Computed values

* V8GaC4 [P-3m1]: DFT (r2SCAN) mass per unit volume 6.05 g/cc, decomposition energy (negative if stable) 43 meV atom⁻¹, E_coh per atom 5.97 eV/atom, D(E_F) 0.39 per eV per atom
* SrAu₂Zn₉ [#141]: DFT (r2SCAN) mass per unit volume 8.86 g/cc, decomposition energy (negative if stable) 14 meV atom⁻¹, E_coh per atom 2.10 eV/atom, D(E_F) 0.31 per eV per atom
* Cu₃PSe₄ [#121]: r2SCAN+rVV10 mass per unit volume 5.53 g/cc, decomposition energy (negative if stable) -16 meV atom⁻¹, E_coh per atom 3.54 eV/atom
* TeS₄O₁₄ [#14]: r2SCAN+rVV10 mass per unit volume 3.20 g/cc, decomposition energy (negative if stable) -13 meV atom⁻¹, E_coh per atom 4.09 eV/atom
* Th₅Al₆ [#65]: DFT (r2SCAN) mass per unit volume 7.63 g/cc, decomposition energy (negative if stable) 16 meV atom⁻¹, E_coh per atom 5.06 eV/atom, D(E_F) 0.54 per eV per atom
* LaMnO(AsO₄) [#2]: DFT (r2SCAN) mass per unit volume 4.81 g/cc, decomposition energy (negative if stable) 142 meV atom⁻¹, E_coh per atom 5.35 eV/atom
* Y₂GaTe [#194]: DFT (PBEsol) mass per unit volume 5.77 g/cc, decomposition energy (negative if stable) 185 meV atom⁻¹, D(E_F) 0.59 per eV per atom
* Ag₂CdSnTe₄ [#121]: r2SCAN+rVV10 mass per unit volume 5.97 g/cc, decomposition energy (negative if stable) 26 meV atom⁻¹, E_coh per atom 2.87 eV/atom
* RuNbO₄ [#12]: DFT (r2SCAN) mass per unit volume 6.40 g/cc, decomposition energy (negative if stable) 87 meV atom⁻¹, E_coh per atom 6.06 eV/atom, D(E_F) 0.17 per eV per atom
* Cd₄Zn₁₁TiSe₁₆ [#121]: DFT (r2SCAN) mass per unit volume 5.27 g/cc, decomposition energy (negative if stable) 46 meV atom⁻¹, E_coh per atom 2.86 eV/atom
* SmZn₁₂ [#139]: DFT (r2SCAN) mass per unit volume 7.83 g/cc, decomposition energy (negative if stable) 8 meV atom⁻¹, D(E_F) 0.18 per eV per atom
* Zr3WN6 [Ia-3]: DFT (r2SCAN) mass per unit volume 7.21 g/cc, E_coh per atom 6.77 eV/atom
* SrPdGa₃ [#63]: DFT (r2SCAN) mass per unit volume 6.65 g/cc, decomposition energy (negative if stable) -30 meV atom⁻¹, E_coh per atom 3.54 eV/atom, D(E_F) 0.27 per eV per atom
* Mn3FeGe2 [Amm2]: r2SCAN+rVV10 mass per unit volume 7.41 g/cc, decomposition energy (negative if stable) 84 meV atom⁻¹, E_coh per atom 4.02 eV/atom, D(E_F) 0.44 per eV per atom
* BaCuBi [#194]: r2SCAN+rVV10 mass per unit volume 7.50 g/cc, decomposition energy (negative if stable) 62 meV atom⁻¹, E_coh per atom 3.64 eV/atom, D(E_F) 0.04 per eV per atom
* orthorhombic CaTiO₃, without spin polarization: DFT (r2SCAN) mass per unit volume 4.05 g/cc, E_coh per atom 6.51 eV/atom [lab value: CaTiO3 (Pnma): density 4 g/cm³]
* Ca3TeO6 [P21/c]: DFT (r2SCAN) mass per unit volume 4.40 g/cc, decomposition energy (negative if stable) -72 meV atom⁻¹, E_coh per atom 5.17 eV/atom
* ScV2O6 [C2/m]: r2SCAN+U mass per unit volume 4.14 g/cc, decomposition energy (negative if stable) 74 meV atom⁻¹
* MgPTe₃ [#12]: r2SCAN+rVV10 mass per unit volume 4.77 g/cc, decomposition energy (negative if stable) 52 meV atom⁻¹, E_coh per atom 2.95 eV/atom
* Ag₂S₃ [#43]: DFT (r2SCAN) mass per unit volume 4.39 g/cc, decomposition energy (negative if stable) 85 meV atom⁻¹, E_coh per atom 2.91 eV/atom
* cristobalite-type PON [#24]: DFT (r2SCAN) mass per unit volume 2.73 g/cc, decomposition energy (negative if stable) -57 meV atom⁻¹, E_coh per atom 4.94 eV/atom
* Li₂Cu₄S₃ [#12]: DFT (r2SCAN) mass per unit volume 4.40 g/cc, decomposition energy (negative if stable) 29 meV atom⁻¹, E_coh per atom 3.69 eV/atom
* Y7Sn3C2 [I4/mmm]: r2SCAN+rVV10 mass per unit volume 5.61 g/cc, decomposition energy (negative if stable) -1 meV atom⁻¹, E_coh per atom 5.52 eV/atom, D(E_F) 0.36 per eV per atom
* Nd₂SiI₂ [#166]: HSE06+D3 mass per unit volume 5.71 g/cc, decomposition energy (negative if stable) 28 meV atom⁻¹